[PBEsol ΔSCF on r2SCAN+rVV10 geometries] bare RuAl(110), surface Ru atom (bonded to 6 Al and 4 Ru, and to C and O of the adsorbate; level with the adsorbate-free surface's top heavy atom) beside intact adsorbed hexafluoroacetylacetone (enol), coverage 1.00 per nm² (remark: its lab check passed, but had no case like this): ruthenium 3d5/2 core-electron binding energy shift (ΔCEBE) from the same level in the substrate = 0.37 eV